reaction of adsorbed cyclo[C(CH<sub>2</sub>CH<sub>3</sub>)CHCH(O)CHCH] with adsorbed O to adsorbed cyclo[C(CHCH<sub>3</sub>)CHCH(O)CHCH] and OH on Ru(10-11) by r²SCAN+rVV10//rev-vdW-DF2 (remark: the same calculation in rev-vdW-DF2 missed its lab check) -> activation barrier from the separately adsorbed reactants 1.26 eV
surface reaction HCOOH* + Br* ⟶ HCOO* + HBr* on the Mo(110) slab by rev-vdW-DF2 (remark: this method missed its lab check) -> activation barrier from the separately adsorbed reactants 1.44 eV